1. Lu2 Ni1 O5 (P42/mbc): r2SCAN+U density ρ 8.42 g/cc, energy relative to competing phases 111 meV per atom
2. Ca3Sc (P4/nmm): r2SCAN meta-GGA largest site-resolved magnetic moment 0.07 μB, μ_0M_s 0.01 T, abs(P(E_F)) 3 %
3. Ga1 Si2 V1 (C2): r2SCAN meta-GGA atomic volume 14.3 Å³/atom
4. cubic Ca3AsN: HSE06 hybrid DFT calculated E_g 1.48 eV
5. B2 Mo3 (P4/mbm): r2SCAN meta-GGA density ρ 9.05 g/cc, cohesive energy 6.25 eV/atom, N(E_F) 0.467 per eV per atom; vs measured: density 9 g/cm³ (tetragonal)
6. Ag1 Sc1 Se5 Zn3 (P3m1): r2SCAN+rVV10 atomic volume 22.1 Å³/atom
7. β-SrBr2 (Fm-3m): the RPA on formation and cohesion (on r2SCAN's orbitals) RPA formation energy -2.44 eV/atom, E_coh (RPA) 3.73 eV/atom; vs measured: SrBr2 (P4/n): formation enthalpy -716 kJ/mol, or -2.47 eV/atom (298 K), cohesive energy 3.83 eV per atom (heats of formation)
8. Au4 Cu3 Ni1 (P4/mmm): r2SCAN meta-GGA total magnetic moment per atom 0.00 μB per atom
9. BaYCuFeO5 (I4/mmm): r2SCAN+U K_0 136 GPa
10. CaCr2Se4 (Fd-3m): r2SCAN+rVV10 fit to orders, Monte Carlo T_C (energy-mapping method) 224 K
11. La2 O5 W1 (P2/m): r2SCAN meta-GGA density ρ 7.36 g/cc, energy relative to competing phases 23 meV per atom, cohesive energy 6.96 eV/atom
12. Fe1 O4 Zn3 (Cm): r2SCAN+U total magnetic moment per atom 0.00 μB per atom
13. CuCrF8 (Cmcm): r2SCAN+U+rVV10 atomic volume 12.7 Å³/atom
14. Hf1 O6 V4 (C2): r2SCAN+U total magnetic moment per atom 0.00 μB per atom
15. 1T-Li2NiO2: r2SCAN+U E(lowest collinear) − E(spin spiral) 0.0 meV per magnetic atom, spin-spiral twist rate q 0 ° per nm, departure from collinearity between the closest mutually rotated neighbouring moments in the spiral 0.00 deg
16. Co3AuO6 (P2/m): r2SCAN+U total magnetic moment per atom 0.00 μB per atom